Simulation summary

We ran HSEsol on FeBiO₄ (I4₁md) and found that its largest atomic spin magnetic moment is 4.190 Bohr magnetons.
When Ca₂Pd₃Sb (P6₃/mmc) is calculated with PET-OMat-S (machine-learned potential), the average volume per atom is 20.6 Å³/atom.
We ran DFT-r2SCAN on a Ni-on-Zn substitution (site 1 of 4) in Ti₃NbZn₈ (P3m1) (1 out of 24) and found that its D(E) averaged from about 0.4 eV below to about 0.4 eV above EF is 0.563 states/eV per atom, its spin polarization around the Fermi energy is -17.22 %, its total spin magnetic moment of the cell is 13.77 Bohr magnetons and its largest atomic spin magnetic moment is 1.192 Bohr magnetons.
We ran DFT-HSE06 on a neutral W-on-Na antisite in KNaWO₂F₄ (P4/nmm) (36-atom host supercell) and found that its calculated E_gap (HOMO-LUMO) is 0.880 eV, its total spin magnetic moment of the cell is 1 Bohr magnetons and its largest atomic spin magnetic moment is 0.867 Bohr magnetons.